r2SCAN+rVV10 on r2SCAN geometries gives the recoil ejection of F from the surface of F-modified a-HfO2 (O → 2 F, 0.8 per nm²), initially bare (F bonded to 2 Hf atoms of the slab and 0.57 Å lower than the highest atom, initial velocity along the outward normal, 1.19 nm² supercell, T = 0 K) (remark: not checked against measurements; a learned potential made the glass) an energy to remove a neutral F atom to infinity without relaxation of 7.53 eV.
HSE06 on r2SCAN geometries predicts that the recoil ejection of F from the surface of H-terminated Si(110) (initially one H per surface Si) with 9.6 H atoms per nm² replaced by F (1.25 nm² slab at 0 K, F launched along the outward normal from 0.05 Å below the top atom, 1 bond to substrate Si) (remark: the same calculation in r2SCAN missed its lab check on differences between elements' cohesive energies) has an energy to remove a neutral F atom to infinity without relaxation of 5.52 eV.